formula  system  functional  remark  result
W (110), bare  reaction AlCl3 → AlCl2* + Cl* at a full inhibitor layer of butanethiol (bound by BuSH → C4H9S* + ½ H2; 6.1 per nm²), 1.48 nm² cell  optB88-vdW//r2SCAN+rVV10  not checked against measurements; the inhibitors move aside, over an unknown barrier  reaction energy (from the separated reactants to the adsorbed products) 0.61 eV
wurtzite CoO(0001) with 5.7 bridging OH per nm² (a model of cobalt's native oxide)  reaction C6H11O* + H* → C6H12O at a full inhibitor layer of 3-hexyne (bound by hexyne + H* → C6H11*; 2.8 per nm²), 1.40 nm² cell  rev-vdW-DF2//r2SCAN+rVV10  r2SCAN+rVV10 missed its lab check on layers' densities and losses; this method nearly closes the oxide's gap  reaction energy (to the adsorbed products) 1.28 eV; reaction energy (to the separated products) 1.88 eV; desorption energy of the gaseous product 0.60 eV
a-HfO₂ with an OH site density of 6.7 sites/nm²  reaction Si(nPr)Cl3 → Si(nPr)Cl2* + Cl* (Si(nPr)Cl3 = trichloro(propyl)silane), 1.19 nm² cell  rev-vdW-DF2//r2SCAN+rVV10  not checked against measurements; one patch of a glass that a learned potential made; other bonds change too  reaction energy (from the separated reactants to the adsorbed products) -1.38 eV
low-cristobalite SiO₂(101) carrying 4.9 surface-bound OCH₃ species per nm²  reaction HfCl4 → HfCl3* + Cl* (opening one of the surface's Si-O bonds), 1.63 nm² cell  ωB97M-V//r2SCAN+rVV10  not checked against measurements  reaction energy (from the separated reactants to the adsorbed products) 0.21 eV
Mo (110), bare  reaction MoO2Cl2 → MoO2Cl* + Cl* at a full inhibitor layer of phenylphosphonic acid (bound by PhPO3H2 → PC6H6O3* + ½ H2; 2.0 per nm²), less one molecule per cell,, 1.54 nm² cell  r2SCAN+rVV10  not checked against measurements  reaction energy (from the separated reactants to the adsorbed products) -5.27 eV
TiN(100) (clean surface)  reaction [C7H8N]* + MoO2Cl2 → Cl* + [C7H8N]MoO2Cl at a full inhibitor layer of p-toluidine (bound by toluidine → C7H8N* + ½ H2; 5.6 per nm²), less one molecule per cell,, 1.78 nm² cell  r2SCAN+rVV10  not checked against measurements  reaction energy (from the separated reactants to the separated products) -0.01 eV
Cu (100), bare  reaction [C4H9S]* + HfCl4 → Cl* + [C4H9S]HfCl3 at a full inhibitor layer of butanethiol (bound by BuSH → C4H9S* + ½ H2; 5.9 per nm²), less one molecule per cell,, 1.01 nm² cell  optB88-vdW//r2SCAN+rVV10  not checked against measurements; the reference layer relaxed to a lower form  reaction energy (from the separated reactants to the adsorbed products) -0.37 eV; reaction energy (from the separated reactants to the separated products) 0.64 eV
4H-SiC(0001), with one H on each top Si atom  reaction Si-H* + Hf(MeCp)2Me(OMe) → Si-OMe* + HfH(MeCp)2Me (Hf(MeCp)2Me(OMe) = methoxo(methyl)bis(methylcyclopentadienyl)hafnium), 0.98 nm² cell  HSE06-D3(BJ)//r2SCAN+rVV10  not checked against measurements; on the hexagonally stacked one of this polytype's two terraces  reaction energy (from the separated reactants to the adsorbed products) -0.45 eV; reaction energy (from the separated reactants to the separated products) 0.40 eV; desorption energy of the gaseous product 0.85 eV
amorphous Ta₂O₅ surface of 4.7 OH/nm² carrying the O-MoOCl₃* product of the MoOCl₄ step O-H* + MoOCl₄ → O-MoOCl₃* + HCl  reaction MoOCl3* + H2 → MoHOCl2* + HCl, 1.27 nm² cell  HSE06-D3(BJ)//r2SCAN+rVV10  not checked against measurements; one patch of a glass that a learned potential made; the precursor's own reaction is doubtful; the slab has a lower form  reaction energy (from the separated reactants to the adsorbed products) 0.42 eV; reaction energy (from the separated reactants to the separated products) 0.86 eV; desorption energy of the gaseous product 0.44 eV
amorphous Si3N4 with 4.3 NH2 and 4.3 NH per nm², carrying the product of N-H* + Ru(EtCp)(NC4H4) → N-Ru(EtCp)* + pyrrole  reaction Ru(EtCp)* + H2 → RuH* + EtCpH, 1.16 nm² cell  ωB97M-V//r2SCAN+rVV10  not checked against measurements; its edge-sharing tetrahedra may be unusually reactive; one patch of a glass that a learned potential made; the precursor's own reaction is doubtful; the slab has a lower form  reaction energy (from the separated reactants to the adsorbed products) 0.66 eV; reaction energy (from the separated reactants to the separated products) 3.00 eV; reaction energy (from the separated reactants to the separated products, with the surface annealed) 2.78 eV; desorption energy of the gaseous product 2.34 eV
OH-terminated wurtzite ZnO(0001) with a bridging hydroxyl density of 5.6 nm⁻²  reaction O-H* + HfCl4 → O-HfCl3* + HCl at a full inhibitor layer of (dimethylamino)trimethylsilane (bound by SiMe3(NMe2) + H* → SiC3H9* + C2H7N; 2.8 per nm²), 1.44 nm² cell  rev-vdW-DF2//r2SCAN+rVV10  not checked against measurements; a surface atom is drawn up, over an unknown barrier; other bonds change too; the polar slab has an unscreened field  reaction energy (from the separated reactants to the separated products) -0.67 eV
hydroxylated m-ZrO₂(-111) slab carrying 4.5 bridging OH per nm²  reaction [C5H7O2]* + Zr(NMe2)4 → NMe2* + [C5H7O2]Zr(NMe2)3* (Zr(NMe2)4 = tetrakis(dimethylamido)zirconium) at a full inhibitor layer of acetylacetone (enol) (bound by Hacac + OH* → C5H7O2* + H2O; 3.0 per nm²), 1.33 nm² cell  ωB97M-V//r2SCAN+rVV10  not checked against measurements; other bonds change too  reaction energy (from the separated reactants to the adsorbed products) 1.55 eV